Computed values

Ba3SrMg2P3Cl3 in Cm, no. 8 by SevenNet-0 (machine-learned potential) => volume 31.8 Å³ per atom
CoPtNi2Si4 in P2_1/m, no. 11 by PET-OMat-S (machine-learned potential) => volume 12.9 Å³ per atom
MgCd2O3 in Cm, no. 8 by GGA-PBEsol => volume 14.7 Å³ per atom
Hf2ZrCN2 in P-3m1, no. 164 by MACE-MPA-0 (machine-learned potential) => volume 12.1 Å³ per atom